First-principles data

Formula & Theory & Remark & E$_{th}$ (thermochemical, 0 K) [eV] \\
\hline
gas-phase dissociative electron attachment e⁻ + TiPhCl3 → TiCl3⁻ + Ph & PBE0-D3(BJ)//ωB97X-D3(BJ) & not checked against measurements & 0.54 \\